Simulation summary

At the r2SCAN meta-GGA level, Hf substituting for Sc in YScPt2 (Fm-3m) (1 in 8) shows a substitution energy of 0.57 eV.

According to DFT-LDA, Ta at the Pt position in Pt2B (P6_3/mmc) (1-in-16 replacement) (remark: doubtful: it includes the strain energy of another functional's geometry) has a substitution energy of -0.28 eV.

At the r2SCAN+rVV10 level, Sn at the Al position in Al2Pt4ScY (P-6m2) (1-in-8 replacement) shows a substitution energy of 0.88 eV.

At the DFT (PBEsol) level, C substituting for N (next to 2 Ge) in Y2ZnGeN4 (Pm) (1 in 16) shows a substitution energy of 2.83 eV.

According to HSE06 hybrid DFT, Na at the Hf position in ordered Hf0.5Zr0.5V2 (F-43m) (1-in-4 replacement) has a substitution energy of 1.15 eV.

At the DFT-LDA level, Ca at the Ba position in Nb4BaO6 (P4/mmm) (1-in-4 replacement) (remark: doubtful: it includes the strain energy of another functional's geometry) shows a substitution energy of 1.13 eV.

According to r2SCAN meta-GGA, Fe at the Ga position in GaMo4Se8 (F-43m) (1-in-4 replacement) has a substitution energy of 1.13 eV.

According to PBEsol+D3(BJ), La substituting for Ba in BaCuGe3 (I4mm) (1 in 5) (remark: doubtful: it includes the strain energy of another functional's geometry) has a substitution energy of -0.33 eV.

At the DFT (PBEsol) level, Mg at the Zn position (next to 4 Ir and 6 Zn) in Zn7Ir5Sr (C2) (1-in-14 replacement) shows a substitution energy of 0.15 eV.

At the SevenNet-0 (machine-learned potential) level, O at the N position (site 1 of 2) in ZrY5N6 (C2/m) (1-in-18 replacement) shows a substitution energy of -2.54 eV.

At the r2SCAN meta-GGA level, Hf at the Ta position (6-fold site) in Ta2Zr (P6_3/mmc) (1-in-24 replacement) shows a substitution energy of 0.56 eV.

At the r2SCAN+rVV10 level, Ni at the Pt position in Ga2Zn2Pt2Mg (R-3m) (1-in-8 replacement) shows a substitution energy of 1.15 eV.

According to MACE-MPA-0+D3(BJ) (machine-learned potential), Nb at the Sb position (3-fold site) in Sb2AsS2 (C2/m) (1-in-12 replacement) has a substitution energy of -0.02 eV.

At the r2SCAN+SOC level, Al at the Ti position in titanium monosulphide (P-6m2) (1-in-18 replacement) shows a substitution energy of 2.91 eV.

According to r2SCAN meta-GGA, Si at the In position in ordered In0.5Ga0.5AlO3 (R3m) (1-in-4 replacement) (remark: doubtful) has a substitution energy of -0.74 eV.

At the r2SCAN+D3(BJ) level, Sb substituting for Sn in HfSnS2Se2 (P-3m1) (1 in 4) shows a substitution energy of 1.13 eV.